rev-vdW-DF2 predicts that the surface reaction cyclo[C(CH₂CH₃)(SiI)CHCHCHCH](ads) → EtCp(ads) + SiI(ads) on CoSi₂(110) with mixed Co/Si termination (remark: not checked against measurements) has a ΔE_rxn (species adsorbed separately) of -0.34 eV. r2SCAN+rVV10 predicts that the reaction Si-O + CH3OH → Si-OCH3 + H-O of one molecule with one Si-O bond in vitreous HfSiO₄ (at one 1.6 Å bond picked for a low transition state, with the attacked Si bonded to 4 O, and the leaving O to 1 Si and 1 Hf at an angle of 151° to the bond, before the molecule comes) (remark: a learned potential made the glass) has a Bader atomic charge Q of the attacked silicon centre of 3.23 e and a Bader effective charge of the departing O atom of -1.48 e. HSE gives a sodium dopant on an indium site in zinc-blende InP (M_tot = 0 μ_B at q = 0, M_tot = 1 μ_B at q = -1) (remark: the spin is unsure; one vibration describes it poorly; such barriers missed their lab check, and real ones can be far lower) a classical activation energy for electron capture at charge 0, from the CC diagram of 0.29 eV. DD-PBE0 on HSE06 geometries predicts that a silicon dopant on a hafnium site paired with a silicon dopant on a hafnium site in HfO₂ (Pca2₁, no. 29) (charge +1, spin 1/2, about C1 symmetry, nucleus: Hf with 7 O at 2.03 to 2.29 Å, 3.71 Å from the atom with the most spin) (remark: a lower, rearranged state exists; the electron may be partly the host's own) has a net unpaired spin inside the atomic Voronoi polyhedron of -0.002 electrons. rev-vdW-DF2 predicts that the reaction Si2H6* → 2 SiH3* on Ni-terminated δ-Ni2Si(100) (axes b < a < c) precovered with 2.9 PF3 per nm² (1.05 nm² cell) (remark: this method missed its lab check on clean surfaces' barriers; the barrier may be too high, as the path starts above the reactants' lowest state; the saddle has no imaginary mode on a rigid slab; the layer rearranges into a higher form than its reference, and a lower one may exist; the barrier may be too low, as DFT didn't follow the whole path; the clean surface was searched harder than the layer; an earlier saddle may be higher) has a ΔE_TS relative to the clean surface (gas-phase reference for both) of 0.35 eV. ωB97M-V/SMD//B3LYP-D4 gives Si–O bond cleavage in Si(OSiH₃)F₂-OSiH₃ (a cluster model of SiO₂) by OH⁻ in aqueous solution (1 extra explicit H2O, 1 M etchant, associative mechanism) (remark: this method missed its lab check; with so few waters the barrier may be far off) a largest free energy barrier at 25 °C measured from the reactants or any preceding minimum of 65.0 kJ mol⁻¹ and a log10 of the Eyring rate constant per bond (s⁻¹) at 25 °C and 1 M etchant of 1.4. HSE06 on r2SCAN geometries predicts that a Ga atom (bonded to 6 O; 3.49 Å from the defect) at an O vacancy holding one H (charge -1; as H on metal; the missing O was bonded to 1 In and 2 Ga; nearest metals In at 1.8 Å, Ga at 2.0 Å, Ga at 2.2 Å, Ga at 3.3 Å and Ga at 3.5 Å) in In-Ga-O in the amorphous phase (In:Ga at. ratio 1:5) (remark: such values missed their lab check; a learned potential made the glass; metals trap two of the electrons, and in HSE06 such forms are almost never as stable as charge +1) has a ⁷¹Ga quadrupolar coupling constant C_Q of -29.8 MHz. harmonic transition-state theory on optB88-vdW//rev-vdW-DF2 predicts that the dissociation of MoCl₅* into MoCl₄* and Cl* on the Si-terminated (112) surface of tetragonal MoSi₂ precovered with 6.5 Cl atoms/nm² (surface cell area 1.24 nm²) (remark: the same calculation in rev-vdW-DF2 missed its lab check on clean surfaces' barriers; the barrier may be far too high, as the path may not begin at the reactant's lowest pose; the saddle has no imaginary mode on a rigid slab; the surface itself rearranges; the layer rearranges into a higher form than its reference, and a lower one may exist; may include a further rebuilding of the surface; the saddle is mainly another motion than the bond's breaking; may be too fast, as any rise to the separated fragments isn't counted; further bonds break past the saddle) has a log10 of the unblocked reaction probability per gas-surface encounter at 300 °C (no blocking by the layer) of -12.1. harmonic transition-state theory on RPBE//rev-vdW-DF2 predicts that the Mo(acac)3* → Mo(acac)2* + acac* step on molybdenum (110) bearing 3.4 adsorbed C₂H₅ per nm² (1.75 nm² cell, acac: acetylacetonate) (remark: may be too fast, as any rise to the separated fragments isn't counted) has a log10 of the unblocked reaction probability per gas-surface encounter at 300 °C (no blocking by the layer) of -30.5. HSE gives an oxygen vacancy paired with a magnesium dopant on an aluminum site in θ-Al₂O₃ (charge 0, spin 1/2, on the O site with 3 Al at a mean 1.83 Å and the Al site with 6 O at a mean 1.93 Å, about C1 symmetry, nucleus: Mg with 5 O at 1.95 to 2.10 Å, part of the defect, 3.33 Å from the atom with the most spin) (remark: this charge is never the stable one) a ²⁵Mg quadrupolar coupling constant C_Q of 13.4 MHz, a η_EFG of 0.45, a net unpaired spin inside the atomic Voronoi polyhedron of 0.110 electrons, a spin-up minus spin-down s occupation in the atom's PAW sphere of 0.003 electrons, a net p-electron spin within the atom's projector augmented-wave sphere of 0.005 electrons and an atomic d spin population ρ_d (PAW sphere) of 0.003 electrons. HSE gives a tellurium substitutional paired with an indium substitutional in c-Si (charge 0, spin 1/2, about C3v symmetry, nucleus: Si with 4 Si at 2.35 to 2.36 Å, 5.75 Å from the atom with the most spin, mean of 3 alike) (remark: the cell is far too small for this state; the isotropic part lacks core polarization) a weakest principal silicon-29 hyperfine coupling of -22.4 MHz, a ²⁹Si principal hyperfine coupling constant (intermediate in magnitude) of -22.5 MHz and a largest-magnitude principal value of the ²⁹Si hyperfine tensor of -23.1 MHz. r2SCAN on r2SCAN+rVV10 geometries predicts that a free-standing (101) film of 6 cation layers cut from tetragonal (P42/nmc) Hf0.5Zr0.5O2 (indexed on a 3.6 × 3.6 × 5.2 Å cell, Hf and Zr in alternate planes, with 2 H2O taken up on each face, doped with 2 Gd for Hf and 1 O vacancy per 45 Å² cell, dopants in the second cation layer at the face with the higher vacuum level before doping) (remark: not checked against measurements; includes a lasting rearrangement of the host; includes a move of the O vacancy to the surface) has a dopant solution energy (bixbyite Gd₂O₃ consumed, monoclinic HfO₂ formed) of -0.452 eV per Gd. rev-vdW-DF2 predicts that CH₃ on Si-terminated NbSi₂(101̄2) with 6.5 Br atoms per nm² preadsorbed (surface cell area 1.53 nm²) (remark: the surface itself rearranges) has a nearest surface Si distance from adsorbate C of 1.90 Å and a maximum C-H bond length within the adsorbate of 1.10 Å. BEEF-vdW on rev-vdW-DF2 geometries predicts that an ordered monolayer of the phosphonic acid C11H25O4P (R-PO(OH)2 → RPO3H* + ½ H2, R = 11-hydroxyundecyl) on bare TiN(100) (3.74 molecules per nm², 1 per cell) (remark: this kind of calculation missed its lab check; such changes were mostly too negative) has a work function change upon coating of 1.17 eV. harmonic transition-state theory on r2SCAN+rVV10//rev-vdW-DF2 predicts that the reaction AlH3(N(CH3)3)* → AlH3* + N(CH3)3* on Al/Sc-terminated Al3Sc(111) precovered with 2.5 Me-amd per nm² (2.03 nm² cell, Me-amd: N,N'-dimethylacetamidinate) (remark: the same calculation in rev-vdW-DF2 missed its lab check on clean surfaces' barriers; the layer rearranges into a higher form than its reference, and a lower one may exist; it may split as it lands; only an estimate, as no saddle converged; may be too fast, as any rise to the separated fragments isn't counted) has a base-10 logarithm of the forward reaction rate constant in s⁻¹ at 200 °C of 8.4, a base-10 logarithm of the forward reaction rate constant in s⁻¹ at 300 °C of 9.4 and a base-10 logarithm of the forward reaction rate constant in s⁻¹ at 400 °C of 10.1. harmonic transition-state theory on RPBE//rev-vdW-DF2 gives the reaction RuCp2* → Ru(Cp)* + (Cp)* on Ru(10-15) precovered with 1.8 (Cp) per nm² (1.69 nm² cell) (remark: may be too fast, as any rise to the separated fragments isn't counted) a log10 of the unblocked reaction probability per gas-surface encounter at 300 °C (no blocking by the layer) of -10.9. r2SCAN+rVV10 gives a shorted capacitor of polar (Pca21) ZrO2 (001) between W(110) electrodes (8 cation planes thick, bcc W strained to fit the film, abrupt single-domain model, polarization counted from cubic fluorite, with 1 O removed for each outermost cation at its top interface, polarized away from the top interface) (remark: not checked against measurements) an out-of-plane polarization change ΔP_z from cubic fluorite to the film-center structure at zero field of 60.3 μC cm⁻², an electric displacement field (D) at the film midplane of 62.0 μC cm⁻², a perpendicular strain ε_⊥ at the centre of the film, measured from bulk with the same in-plane lattice of -0.3 % and an avg. out-of-plane polar cation–anion offset (bulk) of 0.29 Å. ωB97X-D3(BJ) gives the product-side complex on the gas-phase ligand-exchange pathway from Ru(CH₃)₂Cl₂ + Al(CH₃)₃ to Ru(CH₃)₃Cl + Al(CH₃)₂Cl (triplet state) an Al-Cl internuclear distance for the bond formed in going from reactants to products of 2.27 Å and a bond order (Mayer) of the Al–Cl bond formed on going from reactants to products of 0.64. r2SCAN+rVV10 on r2SCAN geometries gives a single Sr impurity atom in amorphous BN with sp² bonding (midgap Fermi level) (remark: not checked against measurements; the glass is a bond-switching model) a lowest-energy charge state of 2 e. LC-ωPBE-D3(BJ)/SMD//B3LYP-D4 gives F⁻-induced Si–N bond scission in Si(NH₂)₃-NH₂ (a cluster representing silicon nitride) in water (with 6 extra explicit water molecules and 1 M etchant, via an associative route) (remark: this method missed its lab check; the change with temperature is unreliable; ωB97M-V's Si-N barriers are far below those from measured etch rates) a log10 of the Eyring rate constant per bond (s⁻¹) at 80 °C and 1 M etchant of 4.8. GGA-PBEsol gives a lone iron adatom on a hexagonal BN monolayer (non-reacted adsorption configuration) (remark: the same calculation in r2SCAN+rVV10 missed its lab check) a −E_ads, relative to the free atom (positive for stable adsorption) of 0.57 eV. r²SCAN gives Ag interstitial at the perfect screw dislocation in Ge (Fd3̄m, no. 227) (Burgers vector 1/2⟨110⟩, line along ⟨110⟩, core structure: glide set, reconstructed with a double period, one defect per 16.1 Å of line) (remark: this method missed its lab check in Si; the clean core has a lower form, which was corrected for; the clean dislocation would itself be charged) a defect–dislocation binding energy for q = +1, positive for attraction of 1.35 eV. r2SCAN+rVV10//rev-vdW-DF2 predicts that H₂(ads) → 2 H(ads) on Rh(211) covered with 2.8 CH₂CHCH₂ nm⁻² (surface cell area 1.07 nm²) (remark: the same calculation in rev-vdW-DF2 missed its lab check on clean surfaces' barriers; an adsorbed state may be short-lived; it may split as it lands; the barrier may be too high, as the path starts above the reactants' lowest state; the slab's lower magnetic state isn't used) has an activation energy (E_a) relative to the adsorbed reactant state of 0.22 eV. HSE06 at r2SCAN's lattice predicts that a silicon dopant on a germanium site paired with an aluminum dopant on a germanium site in alpha-quartz GeO₂ (charge -1, C1 symmetry, local vibrational mode: the 3rd highest of 11) (remark: its lab check passed, but had no case like this; may lie within the host's longitudinal optical band) has a vibrational frequency in the harmonic approximation of 1021 cm⁻¹.